Calculated properties

## Ti₂Ga (P6₃/mmc, No. 194)
DFT-LDA results
average DOS within approximately ±0.2 eV of the Fermi level: 1.111 states/eV per atom

## CdZn3O4 (R3m)
r2SCAN meta-GGA results
volumetric mass density: 6.047 g/cc
average nearest-neighbour interatomic distance: 1.983 Å
unit-cell parameter a: 3.282 Å
cell parameter along the c axis: 32.91 Å
mean distance between the cadmium site and the 4 closest atoms: 2.160 Å

## TaMnRu₂ (P4/mmm, No. 123)
HSE06 hybrid DFT results
mean atomic volume: 14.7 Å³/atom

## VAl₅ (P6₃22, No. 182)
PET-OMAD-S (machine-learned potential) results
remark: without LO-TO splitting
top zone-centre optical mode: 390 cm⁻¹